{"formula": "LaMgPd4In2", "sg": "R-3m", "xc": "r2SCAN", "volume [Å3/atom]": 19.6}
{"formula": "AuBa₄", "sg": "No. 8", "xc": "r2SCAN", "number of electrons in occupied 5p states per Ba atom": 6.0, "band center ε_5p − E_F of occupied Ba states [eV]": -14.62, "number of electrons in occupied 5d states per Au atom": 9.8, "band center ε_5d − E_F of occupied Au states [eV]": -4.49}